DFT results

Crystal	Space group	System	Functional	Remark	Result
Pd2SeTe	-	sheet	r²SCAN	doubtful	vacuum work function 4.83 eV
Fe₃Co₂	I4/mmm	(001) in-plane biaxial strain of +2.25%, no out-of-plane cell relaxation	PBEsol	-	mean nearest-neighbor separation 2.459 Å; distance from cobalt to the closest atom in its first coordination shell 2.459 Å; distance from cobalt to the furthest atom in its first coordination sphere 2.461 Å
ordered MoSe₀.₅Te₁.₅	P3m1	uniaxially strained by +0.8% along [0001]	PBE0	doubtful: the step to a band edge, which was taken from another method's bands, may not hold here	calculated lowest direct bandgap 1.931 eV
WSSe	-	nanosheet	HSEsol	-	calculated lowest direct bandgap 2.404 eV
PbAl₂HfO₆	R32	-	PBEsol	-	D_calc 8.553 g cm⁻³; mean nearest-neighbor separation 1.970 Å; lattice constant a 5.292 Å; unit cell dimension c 12.87 Å; mean bond length between the Pb site and its 3 nearest neighbours 2.389 Å
Zr₂CN	P4/mmm	-	PET-OMat-S (machine-learned potential)	without LO-TO splitting	maximum zone-center phonon frequency (no LO-TO splitting) 521 cm^-1
FeWSn2	P21	-	SCAN	doubtful: it includes the strain energy of another functional's geometry	heat of formation 0.43 eV per atom
TaRuN₂	P6₃/mmc	-	PBEsol	-	cell volume per atom 10.2 A^3/atom